Calculated properties

[PBEsol on rescaled r²SCAN geometries] Al₃Ti in I4/mmm, freestanding 1.07 nm thick membrane with (001) surface orientation, made, D022 structure, 5 atomic layers, both faces Al-terminated: density of states at the Fermi level = 0.452 states/(eV atom)
[HISS] silicon monovacancy near the interface of HfO₂ with the (001) face of silicon, 4.6 Å into the Si from interface 1, the upper (001) face of Si against HfO2, at a site bonded to 4 Si, Fermi level at the VBM of Si, against Si (remark: one site in one model; the defect moves or rebonds away from this site; not converged with the cell's size; not checked against measurements): formation energy of the -1 charge state = 4.07 eV
[r²SCAN+rVV10] HfO₂ in the antipolar Pbca structure, dual-substituted on the cation sublattice with 12.5% Y and 12.5% Nb, cell and ions relaxed to zero stress, single Hf₂₄Y₄Nb₄O₆₄ SQS cell: average volume per cation = 33.27 Å³
[rev-vdW-DF2//r²SCAN+rVV10] Mo(110) (clean surface), reaction SiMe(NMe2)3 → SiMe(NMe2)2* + NMe2* (SiMe(NMe2)3 = tris(dimethylamino)(methyl)silane), 1.12 nm² surface unit cell (remark: not checked against measurements): reaction energy before product desorption, relative to the separated reactants, with the surface annealed = -3.18 eV
[LAK on r²SCAN geometries] amorphous InGaZnO₄ quenched at 3 K/ps, H atom (neighbours Zn at 1.65 Å (which has 3 O), Zn at 1.75 Å (5 O); nearest O at 2.69 and 2.70 Å) at an O vacancy holding two H (charge 0; as two H on metals; the missing O was bonded to 1 In, 1 Ga and 1 Zn; nearest metals Zn at 2.1 Å, In at 2.1 Å, Zn at 2.7 Å, Ga at 3.0 Å and Ga at 3.1 Å) (remark: such values missed their lab check, which had only other elements; a learned potential made the glass): ²H NMR quadrupolar coupling parameter C_Q = -0.042 MHz, asymmetry parameter η of the electric field gradient tensor = 0.79
[LAK + Boltzmann transport with a constant mean free path] Pd₂B in Pnnm, r²SCAN geometry, c < a < b setting (remark: not checked against measurements): transverse orbital magnetoresistance Δρ/ρ at Bλ = 100 T nm (averaged over three axes) = 0.39 %, transverse orbital magnetoresistance Δρ/ρ at Bλ = 1000 T nm (averaged over three axes) = 15 %, relative resistivity change from orbital motion in a longitudinal magnetic field, averaged over three axes at Bℓ = 100 T nm = 0.14 %, relative resistivity change from orbital motion in a longitudinal magnetic field, averaged over three axes at Bℓ = 1000 T nm = 6.5 %
[transition-state theory with Eckart tunneling on CCSD(T)//ωB97X-D3(BJ)] insertion reaction GeCl₄ + SiF₂ → GeCl₃SiClF₂ in the gas phase (remark: the same calculation in ωB97M-V missed its lab check on rates; may be far slower at low pressure; its basis overbinds saddles with such heavy atoms, so the barrier is probably too low): log10 of the bimolecular rate constant in cm³/(molecule·s) at 100 °C (high-pressure limit) = -22.9, log10 of the bimolecular rate constant in cm³/(molecule·s) at 200 °C (high-pressure limit) = -21.0, log10 of the bimolecular rate constant in cm³/(molecule·s) at 300 °C (high-pressure limit) = -19.8, log10 of the bimolecular rate constant in cm³/(molecule·s) at 400 °C (high-pressure limit) = -18.9
[HSE06] zinc-blende Si₀.₅Ge₀.₅, defect pair of a Si-site vacancy and C on the Si site, an ordered alloy, charge +1, spin 1/2, about Cs symmetry, nucleus: Si with 4 Ge at 2.39 to 2.47 Å, 2.47 Å from the atom with the most spin, mean of 2 alike (remark: sensitive to the k-mesh; the isotropic part lacks core polarization): A_iso(²⁹Si) = -14.2 MHz, ²⁹Si anisotropic hyperfine parameter b (with A∥ = a + 2b) = -3.89 MHz
[PBEsol] amorphous Ru35Si65, melt-quenched (remark: a learned potential made the glass): typical distance from Ru to the nearest atom of the same element = 2.89 angstrom, typical interatomic distance from ruthenium to the closest silicon = 2.36 angstrom, typical distance from Si to the nearest atom of the same element = 2.46 angstrom
[transition-state theory on r²SCAN+rVV10] clean (100) surface of TiN, reaction RuCp2 → C10H9Ru* + H* (by C-H scission, with the H going to the surface's N; RuCp2 = bis(cyclopentadienyl)ruthenium) at a full inhibitor layer of aniline (bound by aniline → C6H6N* + ½ H2; 4.5 per nm²), 1.78 nm² surface unit cell, gas-phase pressure of 10 Pa (remark: not checked against measurements; from a constrained structure, not a true saddle; its electronic state is in doubt; the final products' energy is unknown; with estimated vibrations): log10 of the site-normalized net reaction rate in s⁻¹ at 150 °C, with competing channels neglected = -49.4, log10 of the site-normalized net reaction rate in s⁻¹ at 250 °C, with competing channels neglected = -39.9, log10 of the site-normalized net reaction rate in s⁻¹ at 350 °C, with competing channels neglected = -33.4
[DD-RSH-CAM] monoclinic HfO₂, Sc on the Hf site (remark: this method missed its lab check): most positive stable charge = 3 e, lowest thermodynamically stable charge state = -1 e
[rev-vdW-DF2//r²SCAN+rVV10] clean Si(001)-(2×1) under −1.5% biaxial strain, reaction GeH4(g) → GeH3* + H* (dissociative adsorption) at the two atoms of one dimer (bare Si and bare Si), surface cell area 2.29 nm² (remark: not checked against measurements): E_ads of the unreacted molecule (negative = bound) = -0.41 eV, reaction energy relative to the separated reactants = -2.15 eV